monoclinic calcium magnesium sulfide CaMg₂S₃ (space group #12) | GGA-PBEsol | shear sound speed (polycrystalline) 4.157 km s⁻¹ | Debye characteristic temperature from elastic data 513.6 K
Ta2Ag (space group Fmmm) | r²SCAN | shear sound speed (polycrystalline) 1.974 km s⁻¹ | Debye characteristic temperature from elastic data 253.4 K
tetragonal intermetallic Ti₈Fe₆CoIr (space group #139) | GGA-PBEsol | shear sound speed (polycrystalline) 3.370 km s⁻¹ | Debye characteristic temperature from elastic data 480.4 K
tetragonal iron nickel germanide Fe₂Ni₉Ge (space group #123) | r²SCAN | shear sound speed (polycrystalline) 3.399 km s⁻¹ | Debye characteristic temperature from elastic data 508.6 K
monoclinic NaO₂I (space group #15) | GGA-PBEsol | shear sound speed (polycrystalline) 1.705 km s⁻¹ | Debye characteristic temperature from elastic data 224.6 K
rhombohedral intermetallic Fe₃Ni (space group #166) | GGA-PBEsol | shear sound speed (polycrystalline) 3.059 km s⁻¹ | Debye characteristic temperature from elastic data 458.2 K
trigonal Ta₂CrGe₃C₆ (space group #156), lattice parameters set to Ta₂TiGe₃C₆ values | GGA-PBEsol | shear sound speed (polycrystalline) 3.390 km s⁻¹ | Debye characteristic temperature from elastic data 480.0 K
orthorhombic Cs₄Cu₂PSb (space group #38) | GGA-PBEsol | shear sound speed (polycrystalline) 1.179 km s⁻¹ | Debye characteristic temperature from elastic data 120.6 K
orthorhombic intermetallic LaZnGa (space group #46) | GGA-PBEsol | shear sound speed (polycrystalline) 2.460 km s⁻¹ | Debye characteristic temperature from elastic data 291.0 K
MgMoN2 (space group P3m1), P3m1 order with 25% unlike pairs | PET-OMAD-S (machine-learned potential) | shear sound speed (polycrystalline) 4.238 km s⁻¹ | Debye characteristic temperature from elastic data 657.0 K
hexagonal zirconium palladium silicide ZrPdSi (space group #186) | r²SCAN | shear sound speed (polycrystalline) 3.163 km s⁻¹ | Debye characteristic temperature from elastic data 408.1 K
tetragonal intermetallic Sc₃Cu₄ (space group #139) | r²SCAN | shear sound speed (polycrystalline) 2.746 km s⁻¹ | Debye characteristic temperature from elastic data 360.5 K
monoclinic lead tin cadmium sulfide Pb₃Sn₂CdS₆ (space group #12) | r²SCAN | shear sound speed (polycrystalline) 1.755 km s⁻¹ | Debye characteristic temperature from elastic data 199.1 K
tetragonal intermetallic TiTaNiGa₅ (space group #123), lattice parameters set to TiTaNiAl₅ values | r²SCAN | shear sound speed (polycrystalline) 2.896 km s⁻¹ | Debye characteristic temperature from elastic data 387.6 K
triclinic intermetallic Mg₂ZnAl (space group #1) | MACE-MPA-0 (machine-learned potential) | shear sound speed (polycrystalline) 2.626 km s⁻¹ | Debye characteristic temperature from elastic data 327.6 K
Ru2Co2Cu (space group I4mm) | GGA-PBEsol | shear sound speed (polycrystalline) 3.491 km s⁻¹ | Debye characteristic temperature from elastic data 509.6 K
tetragonal zirconium titanium cobalt silicide ZrTiCoSi₂ (space group #119) | r²SCAN | shear sound speed (polycrystalline) 3.345 km s⁻¹ | Debye characteristic temperature from elastic data 448.6 K
cubic zinc polonide (ZnPo) (space group #225) | DFT-LDA | shear sound speed (polycrystalline) 1.549 km s⁻¹ | Debye characteristic temperature from elastic data 178.4 K
monoclinic Si₃CSe₈ (space group #5) | r²SCAN | shear sound speed (polycrystalline) 1.628 km s⁻¹ | Debye characteristic temperature from elastic data 175.3 K
orthorhombic intermetallic K₂LiBi (space group #63) | GGA-PBEsol | shear sound speed (polycrystalline) 1.570 km s⁻¹ | Debye characteristic temperature from elastic data 156.7 K
monoclinic Bi₂YS₄Cl (space group #12) | r²SCAN | shear sound speed (polycrystalline) 1.998 km s⁻¹ | Debye characteristic temperature from elastic data 226.6 K
trigonal BaCuTeO₆ (space group #162) | MACE-MPA-0 (machine-learned potential) | shear sound speed (polycrystalline) 1.676 km s⁻¹ | Debye characteristic temperature from elastic data 222.7 K
rhombohedral intermetallic Ba₄AgAu₂Bi (space group #160), R3m chemical order, 75% hetero-pairs | PET-OMat-S (machine-learned potential) | shear sound speed (polycrystalline) 1.140 km s⁻¹ | Debye characteristic temperature from elastic data 115.4 K
cubic intermetallic ScCo₂Sn (space group #221) | MACE-MPA-0 (machine-learned potential) | shear sound speed (polycrystalline) 2.828 km s⁻¹ | Debye characteristic temperature from elastic data 380.9 K